Task: estimate the transition-state theory on r2SCAN+rVV10 result for the reaction 2 PC6H6O3* → PC6H6O2* + PC6H5O3* + HO* at a full inhibitor layer of phenylphosphonic acid (bound by PhPO3H2 → PC6H6O3* + ½ H2; 4.7 per nm²) on bare (111) face of copper (1.48 nm² cell) (remark: this method missed its lab check on layers' densities and losses; with estimated vibrations).
Answer: Arrhenius activation energy for the forward reaction (250 °C) 2.50 eV, forward log10 A (A in s⁻¹, 250 °C) 13.6, decadic logarithm of the rate constant for the forward step in s⁻¹ at 250 °C -10.5 and log10 of the gross forward rate per site in s⁻¹ at 250 °C, not corrected for the reverse reaction -10.5